H interstitial in an amorphous In-Ga mixed oxide (In:Ga = 1:1 by moles of metal), 180-atom sample no. 3, Fermi level at the conduction band minimum, against ½H2; HISS (remark: a learned potential made the glass; not checked against measurements); formation energy at the most stable site (charge +1) -0.72 eV; formation energy at the most stable site (charge -1, counting only the hydride at -1) 0.63 eV
F on O's site in amorphous In-Ga-Zn oxide (In:Ga:Zn = 1:3:6), at an O site originally bonded to Ga at 1.87 Å, Zn at 1.97 Å, Zn at 2.05 Å, Zn at 2.05 Å; HSE06 (relaxed in HSE06) (remark: a learned potential made the glass; not checked against measurements; one site in one model; includes a lasting rearrangement of the glass); reaction energy of filling the O vacancy (negative if favourable) (from ½F2, charge 0 when empty and +1 when filled, Fermi level at the conduction band minimum) -4.55 eV; reaction energy of filling the O vacancy (negative if favourable) (from ½F2, charge +2 when empty and +1 when filled, Fermi level at the conduction band minimum) -4.69 eV
ZrRhGa in P-62m, r2SCAN structure; LAK + Boltzmann transport with a constant mean free path (remark: the same calculation in r2SCAN missed its lab check; so anisotropic that a polycrystal's value can lie far from the mean); ordinary weak-field Hall coefficient at 295 K (negative if electron-like) (field along a) -1.81 ×10⁻¹⁰ m³/C; ordinary weak-field Hall coefficient at 295 K (negative if electron-like) (field along c) 7.63 ×10⁻¹⁰ m³/C; ordinary weak-field Hall coefficient at 295 K (negative if electron-like) (averaged over directions) 1.33 ×10⁻¹⁰ m³/C
the gas-phase dissociation BMeCl2 → BCl2 + CH3; r2SCAN-D4//ωB97X-D3(BJ) (remark: not checked against measurements); bond dissociation energy at 0 K 4.17 eV
atomic Cl adsorbed on Si-terminated MnP-type RhSi(011) (axes b < a < c) precovered with 3.8 (Cp) per nm², 1.58 nm² cell; rev-vdW-DF2 (remark: this method missed its lab check on clean surfaces; the layer rearranges into a higher form than its reference, and a lower one may exist; the search may have missed a lower arrangement of the layer); adsorption energy (negative if bound) -3.20 eV
monoclinic HfO2 in P21/c, interstitial Ta, charge -2, spin 1/2, about C1 symmetry, nucleus: Hf with 7 O at 2.04 to 2.28 Å, 3.5 Å from the atom with the most spin; HSE06 (remark: hardly checked against measurements for such a metal; this charge is never the stable one; the orbital term is left out, and may be large; the isotropic part lacks core polarization); isotropic ¹⁷⁷Hf hyperfine coupling a -9.44 MHz; axial ¹⁷⁷Hf hyperfine coupling b (A∥ = a + 2b) -0.52 MHz
amorphous Si₂₈B₂₄N₅₄C₈H₁₀ cell representing SiBCN with 8 at.% H, reaction Si-C + HF → Si-F + H-C of one molecule with one Si-C bond, at one 1.9 Å bond picked as typical, with the attacked Si bonded to 3 N and 1 C, and the leaving C to 2 B and 2 Si at angles of 99°, 107° and 119° to the bond; rev-vdW-DF2 on r2SCAN+rVV10 geometries (remark: the same calculation in r2SCAN+rVV10 missed its lab check on reaction energies; the glass is a bond-switching model; other bonds change too; this glass's gap and easiest reactions may be those of defects; the molecule splits at another bond first); reaction energy (from the free gas and the empty glass, negative if favourable) -0.19 eV
near-interface Ge dangling bond with two O and one Ge back-bonds at GeO₂ on Ge(001) (model 2), 1.1 Å into the amorphous GeO2 from interface 1, total charge +1, reaction: Ge-H + H on an anion → bare Ge + H2; HISS + transition-state theory with a kT/h prefactor (remark: one path at one site in one model; the bonds that change differ from those named; not checked against measurements); log10 of the zero-point-corrected forward rate per second (at 125 °C) -6.8; log10 of the zero-point-corrected forward rate per second (at 400 °C) 1.5; log10 of the zero-point-corrected reverse rate per second (at 125 °C) 4.3; log10 of the zero-point-corrected reverse rate per second (at 400 °C) 8.1
polar orthorhombic (Pca21) ZrO2 with Al on 6.25% of the cation sites, Ce on 3.12% of the cation sites and compensating vacancies on 1.56% of the O sites, stress-free, one quasi-random Zr29Al2CeO63 cell, single domain, axis 1 the long one and 3 along the polarization as counted from fluorite; r2SCAN+rVV10 (remark: not checked against measurements); piezoelectric constant d33 -3.4 pm/V; piezoelectric constant d31 -1.6 pm/V; piezoelectric constant d32 -3.2 pm/V; piezoelectric constant d15 -1.9 pm/V; piezoelectric constant d24 11.1 pm/V; piezoelectric constant d33,f of a clamped film (along c) -4.91 pm/V
Mg + Zr system (two neutral atoms in free space), lowest electronic state found, relative to the separate atoms; scalar-relativistic MP2 (remark: not checked against measurements); interaction energy (0.25 Å apart) 5613.1 eV; interaction energy (0.3 Å apart) 3655.5 eV; interaction energy (0.35 Å apart) 2501.8 eV; interaction energy (0.4 Å apart) 1790.1 eV; interaction energy (0.45 Å apart) 1322.9 eV; interaction energy (0.5 Å apart) 987.4 eV
an isolated pair of neutral Fe and Mo atoms, lowest electronic state found, relative to the separate atoms; scalar-relativistic Hartree-Fock (remark: not checked against measurements); interaction energy (2 Å apart) 3.362 eV
TiCl3 adsorbed on Si/Ti-terminated C54-TiSi2(131) (axes a < b < c); optB88-vdW//rev-vdW-DF2 (remark: the same calculation in rev-vdW-DF2 missed its lab check on binding energies); harmonic free energy of adsorption at 10 Pa (200 °C) -3.01 eV; harmonic free energy of adsorption at 10 Pa (300 °C) -2.73 eV; harmonic free energy of adsorption at 10 Pa (400 °C) -2.46 eV
the gas-phase dissociative electron attachment e⁻ + MoOBr4 → MoBr4 + O⁻; CCSD(T)//ωB97X-D3(BJ) (remark: not checked against measurements; some of this molecule's thresholds have a large triples correction); thermochemical threshold energy at 0 K 3.33 eV
splitting of surface-bound CH₃OH into surface-bound CH₃O and H on the ruthenium (0001) surface already carrying 1.9 ethylcyclopentadienyl ligands per square nanometer, 1.59 nm² cell; r2SCAN+rVV10//rev-vdW-DF2 (remark: the same calculation in rev-vdW-DF2 missed its lab check on clean surfaces' barriers; it binds differently on the clean surface; the clean surface's cell may differ in width); energy of the transition state less that on the clean surface, both relative to the gas 0.04 eV
am-InGaZnO₄, Ga atom (neighbours O at 1.82, 1.84, 1.84 and 1.90 Å; nearest metal In at 3.01 Å; 2.5 Å from the defect) at interstitial H (charge +1; as a hydroxyl; nearest metals Ga at 2.5 Å, Zn at 2.5 Å, Zn at 2.7 Å, Ga at 2.8 Å and Ga at 3.0 Å); HSE06 ΔSCF on r2SCAN geometries (remark: not checked against measurements; a learned potential made the glass; includes a lasting rearrangement of the glass; without the cell's charged background, about 0.2 eV higher per unit of positive charge); core-level Ga 2p binding-energy shift (relative to its element's mean in the defect-free film) 0.24 eV
adsorbed SiHCl₂ on Cu(111); rev-vdW-DF2 (remark: this method missed its lab check); formation energy (against HCl(g), SiH4(g) and H2(g)) -2.23 eV
second transition state in the aqueous cleavage of the Si-H bond of SiH2(SiH3)-H (a cluster model of silicon) by F⁻, 3 further explicit waters, etchant at 1 mol/L, associative path; at this point: Si-H breaks and H transfer; B3LYP-D4/C-PCM; Si-H distance (bond to the leaving group) 2.054 Å; magnitude of the imaginary frequency 467 cm-1
a Ge dangling bond (backed by two Si and one Ge) near the interface of SiO2 on relaxed Si0.5Ge0.5(001), 1.4 Å into the Si0.5Ge0.5 from interface 1, Fermi level at the VBM of Si0.5Ge0.5, against H2 molecules; r2SCAN (remark: one site in one model; not checked against measurements); formation energy from the H-passivated site (charge +1) 0.98 eV; formation energy from the H-passivated site (charge 0) 0.75 eV; formation energy from the H-passivated site (charge -1) 1.13 eV
one F atom replacing one O atom in amorphous In-Ga oxide (In:Ga atomic ratio 3:1), at an O site originally bonded to Ga at 1.84 Å, Ga at 1.98 Å, In at 2.24 Å, In at 2.43 Å; HSE06 (remark: a learned potential made the glass; not checked against measurements; one site in one model); transition level below conduction band (+1/-1) -1.39 eV
monoclinic ordered Hf₀.₅Zr₀.₅O₂ in Pc, Ga incorporated on the Hf sublattice neighboring a vacancy on the O sublattice, polar orthorhombic phase, Hf and Zr in alternate (001) planes, charge -1, on the O site with 2 Hf at 2.04 to 2.14 Å and 1 Zr at 2.17 Å, atom: Hf with 6 O at 2.01 to 2.24 Å, 2.2 Å from the defect; r2SCAN ΔSCF (remark: such values missed their lab check, which had only other elements; the frozen core may make Hf's shifts 10 to 20% too large); core-level Hf 4f binding-energy shift (relative to the perfect crystal) -0.20 eV; initial-state part of the Hf 4f shift (relative to the perfect crystal) -0.01 eV; final-state (screening) part of the Hf 4f shift (relative to the perfect crystal) -0.19 eV
an isolated pair of neutral F and Ni atoms, lowest electronic state found, head-on collision, by centre-of-mass energy; scalar-relativistic MP2 (remark: not checked against measurements); distance of closest approach (at 1 eV) 1.288 Å; distance of closest approach (at 3 eV) 1.246 Å; distance of closest approach (at 10 eV) 1.146 Å; distance of closest approach (at 30 eV) 0.989 Å; distance of closest approach (at 100 eV) 0.770 Å; distance of closest approach (at 300 eV) 0.572 Å
corundum (Al₂O₃), O self-interstitial, net spin 0 μB at charge 0 and 1 μB at charge -1; r2SCAN (remark: one charge is never the lowest (negative U); from an extrapolated curve; such barriers missed their lab check, and real ones can be far lower); classical capture barrier from the configuration-coordinate curves (electron capture at charge 0) 0.03 eV; Marcus capture barrier (electron capture at charge 0) 0.00 eV; Marcus capture barrier (hole capture at charge -1) 0.00 eV
3C-SiC in F-43m, interstitial Si, 3C polytype, charge +1, spin 1/2, about Cs symmetry, nucleus: C with 4 Si at 1.89 to 1.91 Å, 2.68 Å from the atom with the most spin, mean of 2 alike; HSE06 (remark: this charge is never the stable one; the state is in doubt); principal ¹³C hyperfine value (smallest in size) 16.4 MHz; principal ¹³C hyperfine value (middle in size) 16.9 MHz; principal ¹³C hyperfine value (largest in size) 27.5 MHz; core-polarization part of the isotropic ¹³C hyperfine coupling -2.89 MHz
bixbyite In₂O₃ in Ia3̄, Cu incorporated on the In sublattice, S6-symmetric In site, charge +2, no free-carrier scattering, 1e20 defects/cm³; r2SCAN + T-matrix and Boltzmann transport (remark: this method missed its lab check on dopants that give free carriers; the defect's scattering is probably a little low; sensitive to a small gap between the defect's levels); reduction of the lattice thermal conductivity at 300 K 10 %; added thermal resistivity at 300 K 8.2 m K/kW
gas-phase dissociation BMe(OMe)⁻ → BMe + OCH3⁻; ωB97M-V//ωB97X-D3(BJ) (remark: not checked against measurements); dissociation energy at 0 K 3.28 eV
model native oxide of Mo: a-MoO₃, 4.1 OH nm⁻², reaction SiMe2(NMe2)2 → SiMe2(NMe2)* + NMe2* (SiMe2(NMe2)2 = bis(dimethylamino)dimethylsilane), 1.46 nm² cell, gas at 10 Pa; transition-state theory on rev-vdW-DF2//r2SCAN+rVV10 (remark: this method missed its lab check on sticking probabilities; a structure isn't fully relaxed; an electron probably moves on adsorption; one patch of a glass that a learned potential made; the adsorbed molecule is an ion; the product can fall back, so it assumes a further step that takes 1 s; with estimated vibrations); log10 of the net rate per site in s⁻¹, ignoring competing reactions (150 °C) -4.2; log10 of the net rate per site in s⁻¹, ignoring competing reactions (250 °C) -3.8; log10 of the net rate per site in s⁻¹, ignoring competing reactions (350 °C) -4.7; log10 of the net rate per site in s⁻¹, ignoring competing reactions (450 °C) -6.1
B2 RuAl, r2SCAN structure; PBEsol; ballistic conductance per area (across the (001) plane) 1.27 ×10¹⁵ S/m²; ballistic conductance per area (across the (110) plane) 1.37 ×10¹⁵ S/m²; ballistic conductance per area (across the (111) plane) 1.39 ×10¹⁵ S/m²
polar Pca2_1 Hf₀.₅Zr₀.₅O₂(001) slab between two RuAl(110) electrodes held at the same potential, 6 cation planes thick, ordered alloy, CsCl-type RuAl strained to fit the film, abrupt single-domain model, polarization counted from cubic fluorite, planes counted from the interface that the polarization points away from; r2SCAN+rVV10 (remark: not checked against measurements); density of states at the Fermi level in cation plane 1 0.062 per eV per cation; density of states at the Fermi level in cation plane 2 0.0031 per eV per cation; density of states at the Fermi level in cation plane 3 0.00025 per eV per cation; density of states at the Fermi level in cation plane 4 0.00043 per eV per cation; density of states at the Fermi level in cation plane 5 0.0046 per eV per cation; density of states at the Fermi level in cation plane 6 0.092 per eV per cation
the gas-phase ion-pair formation e⁻ + MoOCl(OH) → MoOCl⁺ + OH⁻ + e⁻; r2SCAN-D4//ωB97X-D3(BJ) (remark: not checked against measurements); thermochemical threshold energy at 0 K 11.28 eV
reaction Ta(NH3)Cp(CO)2* → TaCp(CO)2* + NH3* on N-terminated ε-TaN(10-11); rev-vdW-DF2 (remark: this method puts whole depositions too far uphill; a bond is so stretched that an adsorbate may be little more than its pieces; a pose with a barely broken bond is lower); reaction energy (each species adsorbed separately) -0.92 eV
cubic Al₃Sc in Pm3̄m, Sb incorporated on the Sc sublattice; r2SCAN (remark: not checked against measurements); formation energy relative to that of Sb's most stable site (extreme Al-rich limit, where a native defect costs no energy) 0.90 eV; formation energy relative to that of Sb's most stable site (extreme Sc-rich limit, where a native defect costs no energy) 4.36 eV; formation energy relative to that of Sb's most stable site (chemical potentials midway between their two extremes) 2.63 eV
Te + Re system (two neutral atoms in free space), lowest electronic state found, spin-unrestricted; scalar-relativistic LDA (remark: unlike r2SCAN's); net number of unpaired spins (0.5 Å apart) 3; net number of unpaired spins (2 Å apart) 3; net number of unpaired spins (2.2 Å apart) 3